First-principles data

We ran DFT (r2SCAN) on Si at the O position (Si_{O}) in non-crystalline In–Ga–Zn–O (14.3 at.% In, 14.3 at.% Ga, 14.3 at.% Zn and 57.1 at.% O) (avg. over sites, EF = 0 at the VBM, references Si (elemental) and O₂ (molecule)) (remark: the same calculation in HSE06 failed its lab check; a learned potential made the glass; only 1 of 6 sites gave a value) and found that its formation energy (charge -1) is 7.97 eV.
We ran DFT (r2SCAN) on Ag at the Si position (Ag_{Si}) in non-crystalline Si–N–O (40 at.% Si, 40 at.% N and 20 at.% O) (EF = E_VBM, μ_Ag = E(fcc Ag), μ_Si = E(elemental Si), energies per atom, average over sites) (remark: the same calculation in HSE06 failed its lab check in oxides; a learned potential made the glass) and found that its formation energy (charge -1) is 9.38 eV and its formation energy (charge -2) is 11.35 eV.